Computed values

- (0001)-oriented GaP surface [R-3m], 6.4 Å film: PBE+D3 CBM depth below vacuum 3.18 eV; vs experiment: GaP (cubic, F-43m): electron affinity = 4 eV
- alpha-SnO [P4/nmm], two-dimensional structure, 4 layers: LDA CBM depth below vacuum 4.17 eV; vs experiment: SnO (P4/nmm): electron affinity = 3.8 eV (printed film about 4 nm thick, UPS)
- wurtzite ZnS [P63mc], (10-10) surface, 9.8 Å film: PBEsol CBM depth below vacuum 3.68 eV; vs experiment: ZnS (cubic, F-43m): electron affinity = 3.9 eV (298 K)
- (100)-oriented SnCdO3 surface [C2/m], 11.6 Å film: HSE06@PBE CBM depth below vacuum 6.09 eV
- (010)-oriented β-TaNO surface [P21/c], 7.6 Å film: PBE CBM depth below vacuum 2.59 eV
- (10-10)-oriented Cd2MgO3 surface [P-3m1], 5.6 Å film: LDA CBM depth below vacuum 5.32 eV
- GaAlP2 [P3m1], (11-20) surface, 5.7 Å film: LDA CBM depth below vacuum 4.81 eV
- Mo3WO12 [Cm], two-dimensional structure, 1 layer: HSE06@PBE (remark: doubtful) CBM depth below vacuum 6.93 eV